DFT results

LDA run on Ga3InAs4 in P-43m, -2.4% (001) biaxial strain (remark: doubtful: it includes the strain energy of another functional's geometry) finished: E_strained − E_unstrained = 6.169 meV per atom
PBEsol run on SiO2 in I41/amd, -2.4% uniaxial strain along [100] finished: E_strained − E_unstrained = 7.149 meV per atom, uniaxial stress σ (positive in tension) = -11.12 GPa
PBE run on BST50 in Pm, +1.2% (001) biaxial strain finished: E_strained − E_unstrained = 1.552 meV per atom, ⟨σ∥⟩ (tension positive) = 1.667 GPa
PET-OMat-S+D3(BJ) (machine-learned potential) run on RbNa5S6 in Amm2, +3% biaxial strain in the (010) plane, other dimensions held finished: E_strained − E_unstrained = 7.220 meV per atom, ⟨σ∥⟩ (tension positive) = 1.469 GPa
PBEsol run on AgCuCs6O2 in P-6m2, under biaxial strain of -1.5% in the (0001) plane, other dimensions fixed finished: E_strained − E_unstrained = 1.451 meV per atom, ⟨σ∥⟩ (tension positive) = -0.350 GPa
SevenNet-0 (machine-learned potential) run on SiGe in Pm, uniaxial strain ε = +1.6% along [010] finished: E_strained − E_unstrained = 1.464 meV per atom, uniaxial stress σ (positive in tension) = 1.351 GPa
SevenNet-0 (machine-learned potential) run on RuLaKO4 in I4mm, +1.5% (001) biaxial strain finished: E_strained − E_unstrained = 2.761 meV per atom, ⟨σ∥⟩ (tension positive) = 1.982 GPa
PET-MAD-S 1.6 (machine-learned potential) run on InScN2 in R-3m, ε = +3% along [0001], all other strain components zero finished: E_strained − E_unstrained = 12.50 meV per atom, uniaxial stress σ (positive in tension) = 11.10 GPa
PET-OMAD-S (machine-learned potential) run on HT-clinoenstatite magnesium metasilicate, uniaxial strain ε = +0.5% along [100] finished: E_strained − E_unstrained = 0.108 meV per atom, uniaxial stress σ (positive in tension) = 0.638 GPa
PET-OMAD-S (machine-learned potential) run on InGa3N3As in P3m1, -1.2% uniaxial strain along [0001] finished: E_strained − E_unstrained = 1.222 meV per atom, uniaxial stress σ (positive in tension) = -2.265 GPa
PET-MAD-S 1.6 (machine-learned potential) run on HgCuAgI4 in P222, under biaxial strain of +2% in the (001) plane, other dimensions fixed finished: E_strained − E_unstrained = 3.510 meV per atom, ⟨σ∥⟩ (tension positive) = 0.756 GPa
CHGNet 0.3.0 (machine-learned potential) run on RhTbSi3 in I4mm, +0.75% (001) biaxial strain finished: E_strained − E_unstrained = 0.587 meV per atom, ⟨σ∥⟩ (tension positive) = 0.638 GPa
PET-OMat-S+D3(BJ) (machine-learned potential) run on barium dititanate in C2, under biaxial strain of -3.6% in the (100) plane, other dimensions fixed finished: E_strained − E_unstrained = 33.46 meV per atom, ⟨σ∥⟩ (tension positive) = -12.96 GPa
r2SCAN run on La2ScAlO6 in I4/m, +3% biaxial strain in the (001) plane finished: E_strained − E_unstrained = 19.57 meV per atom, ⟨σ∥⟩ (tension positive) = 8.435 GPa
SevenNet-l3i5 (machine-learned potential) run on PtIn6Ge2O9 in Fm-3m, +1.5% (001) biaxial strain finished: E_strained − E_unstrained = 2.647 meV per atom, ⟨σ∥⟩ (tension positive) = 1.894 GPa
SevenNet-l3i5 (machine-learned potential) run on HfGeW2O10 in Pmm2, -3% biaxial strain in the (001) plane finished: E_strained − E_unstrained = 33.61 meV per atom, ⟨σ∥⟩ (tension positive) = -13.81 GPa